{"compound": "Al5Ni3Ru2", "space_group": "Cmmm", "method": "DFT-LDA", "density of states within about 0.4 eV of the Fermi level [states/eV per atom]": 0.443}